Calculated properties

Hf₂TaNbO₈ in Cmm2 / PBEsol / density of states within about 0.4 eV of the Fermi energy: 0.536 states/eV per atom
D022 TaPd₃, rhenium atom occupying a palladium lattice site (RePd) (site 1 of 2), 1 in every 27 substituted / optB88-vdW / density of states within about 0.4 eV of the Fermi energy: 0.469 states/eV per atom
TaNb₂SiC₄ in P3m1, neutral native carbon interstitial (Cᵢ), 32 atoms per supercell / LAK / density of states within about 0.4 eV of the Fermi energy: 0.326 states/eV per atom
TaPdCu₄ in F4̄3m / r2SCAN+SOC / density of states within about 0.4 eV of the Fermi energy: 0.448 states/eV per atom
TiTaC₂ in I4₁/amd, oxygen atom occupying a carbon lattice site (OC), 1 in every 16 substituted / HSEsol / density of states within about 0.4 eV of the Fermi energy: 0.214 states/eV per atom
Ti₂W₃C₂N₃ in P3m1, sulfur atom occupying a carbon lattice site (SC) (next to 6 W), 1 in every 8 substituted / r2SCAN+rVV10 / density of states within about 0.4 eV of the Fermi energy: 0.368 states/eV per atom / spin polarization near the Fermi level: -8.56 % / net spin magnetic moment per cell: 4.936 μ_B / largest local spin magnetic moment μ_spin: 0.401 μ_B
Pd₅SnGe in P4/mmm, neutral palladium monovacancy (VPd) (12-fold site), 28 atoms per supercell / r2SCAN+D3(BJ)-ATM / density of states within about 0.4 eV of the Fermi energy: 0.243 states/eV per atom
ε-tungsten semicarbide, magnesium atom occupying a tungsten lattice site (MgW), 1 in every 18 substituted / MS0 / density of states within about 0.4 eV of the Fermi energy: 0.465 states/eV per atom
CoNi₃Pt₄Se₁₆ in P1 / rVV10 / density of states within about 0.4 eV of the Fermi energy: 0.398 states/eV per atom / ΔH_mix relative to CoPtSe₄ (P1) and NiPtSe₄ (P1): -3.584 meV/atom
Ag₂CdPbTe₄ in Fmm2 / PBEsol / density of states within about 0.4 eV of the Fermi energy: 0.363 states/eV per atom
Cu in Fm-3m, Sn substituting for Cu, 1 in 27 / r2SCAN / density of states within about 0.4 eV of the Fermi energy: 0.302 states/eV per atom
ordered LaTe₀.₇₅S₀.₂₅ in R3̄m / HISS / density of states within about 0.4 eV of the Fermi energy: 0.458 states/eV per atom
Mg₇Sn in I4/mmm, indium atom occupying a tin lattice site (InSn), 1 in every 9 substituted / PBEsol / density of states within about 0.4 eV of the Fermi energy: 0.396 states/eV per atom
VMoIr₆ in P6̄m2, copper atom occupying an iridium lattice site (Cu_Ir) (site 2 of 2), 16.7% Cu doping / TASK / density of states within about 0.4 eV of the Fermi energy: 0.624 states/eV per atom
PdAuAg6 in P-6m2, Zn substituting for Au, 1 in 6 / HISS / density of states within about 0.4 eV of the Fermi energy: 0.209 states/eV per atom
Ca₂GaAl₂ in C2/m / r2SCAN / density of states within about 0.4 eV of the Fermi energy: 0.415 states/eV per atom
Sr₂Au₄Zn₃Ga in P4̄m2 / PBEsol / density of states within about 0.4 eV of the Fermi energy: 0.430 states/eV per atom
Heusler FeCo₂Ge, titanium atom occupying a cobalt lattice site (TiCo), 1 in every 16 substituted / r2SCAN (remark: doubtful) / density of states within about 0.4 eV of the Fermi energy: 0.278 states/eV per atom / spin polarization near the Fermi level: 27.65 % / net spin magnetic moment per cell: 43 μ_B / largest local spin magnetic moment μ_spin: 3.143 μ_B
MgHfPt₁₄ in P4/mmm / HSE06 / density of states within about 0.4 eV of the Fermi energy: 0.765 states/eV per atom
C15 ZrMo₂ in Fd3̄m, neutral zirconium antisite on the molybdenum site (ZrMo), 24 atoms per supercell / PBEsol / density of states within about 0.4 eV of the Fermi energy: 0.692 states/eV per atom
BaInO₃ in Pm3̄m / optPBE-vdW / density of states within about 0.4 eV of the Fermi energy: 0.915 states/eV per atom
Y₂Pd₅Si₂ in P4/mmm, neutral silicon monovacancy (VSi), 36 atoms per supercell / HSE06 / density of states within about 0.4 eV of the Fermi energy: 0.284 states/eV per atom
MgRhCu₂ in P4/mmm, neutral copper monovacancy (VCu), 32 atoms per supercell / PBEsol / density of states within about 0.4 eV of the Fermi energy: 0.547 states/eV per atom
super-Cmcm indium(III) antimonide, copper atom occupying an indium lattice site (CuIn) (site 2 of 2), 1 in every 12 substituted / SG4 / density of states within about 0.4 eV of the Fermi energy: 0.399 states/eV per atom
V3Mo3Sb2 in R32, W substituting for Mo, 1 in 12 / LDA / density of states within about 0.4 eV of the Fermi energy: 0.643 states/eV per atom
1T-niobium ditelluride in P3̄m1, bismuth atom occupying a tellurium lattice site (BiTe), 5.56% Bi doping / r2SCAN (remark: doubtful: the cells may differ in a second way, such as a distortion that only some of them made, so their differences needn't come from the stated change) / density of states within about 0.4 eV of the Fermi energy: 0.451 states/eV per atom
ordered Hf₀.₅Zr₀.₅Al₂ in F4̄3m, neutral hafnium monovacancy (VHf), 24 atoms per supercell / rVV10 / density of states within about 0.4 eV of the Fermi energy: 0.427 states/eV per atom
Ca₆MoO₈ in I4/mmm, copper atom occupying a calcium lattice site (CuCa), 1 in every 12 substituted / PBEsol+SOC / density of states within about 0.4 eV of the Fermi energy: 0.271 states/eV per atom / net spin magnetic moment per cell: 2.989 μ_B / largest local spin magnetic moment μ_spin: 1.369 μ_B / largest single-atom μ_orb (magnitude): 0.166 μ_B
Sc2Rh4ZnSn in R-3m / HSE06 / density of states within about 0.4 eV of the Fermi energy: 0.187 states/eV per atom
La₂Ir₄ZnGe₃ in P4̄m2, mercury atom occupying a zinc lattice site (HgZn), 1 in every 4 substituted / r2SCAN / density of states within about 0.4 eV of the Fermi energy: 0.504 states/eV per atom
Pt5In2 in Cccm / v2-sregTM / density of states within about 0.4 eV of the Fermi energy: 0.503 states/eV per atom
TiAg₂ in P6/mmm, cadmium atom occupying a silver lattice site (CdAg), 1 in every 18 substituted / PBEsol / density of states within about 0.4 eV of the Fermi energy: 0.754 states/eV per atom